Calculated properties

Zn(C2H5)2* decomposition into Zn(C2H5)* and C2H5* on the Ir(111) surface carrying 3.1 acac groups per nm², 1.61 nm² cell, acac: acetylacetonate / RPBE//rev-vdW-DF2 (remark: it may split as it lands; the layer has a lower arrangement that the search missed; the layer rearranges into a higher form than its reference, and a lower one may exist; the search may have missed a lower arrangement of the layer; getting through the layer probably has a higher barrier; the reactant is unbound in this method, so this means little) / reaction barrier measured from the adsorbed reactant: 2.18 eV
elementary step CH3CH2OH* → CH2CH2OH* + H* on O-covered Ru(0001) with 9.8 preadsorbed O atoms per nm², simulation cell of 1.02 nm² in the surface plane / optB88-vdW//rev-vdW-DF2 (remark: the same calculation in rev-vdW-DF2 missed its lab check on clean surfaces' barriers) / reaction barrier measured from the adsorbed reactant: 1.07 eV / reverse activation barrier from the separately adsorbed products: 0.31 eV / change in apparent activation energy relative to the clean surface, both measured from the gas phase: -0.01 eV
the reaction CH3CH(CH3)OH* → CH3CH(CH3)O* + H* on Mo(110) precovered with 1.8 CH2CHCHCH2 per nm², 1.12 nm² cell / optB88-vdW//rev-vdW-DF2 (remark: the same calculation in rev-vdW-DF2 missed its lab check on clean surfaces' barriers; the layer has a lower arrangement that the search missed) / reaction barrier measured from the adsorbed reactant: 0.27 eV / change in apparent activation energy relative to the clean surface, both measured from the gas phase: 0.17 eV
the reaction PtO(Cp)* → Pt(Cp)* + O* on Pt(111) / RPBE//rev-vdW-DF2 (remark: an adsorbate's ring lies on the surface, and has nearly left its metal) / reaction barrier measured from the adsorbed reactant: 0.24 eV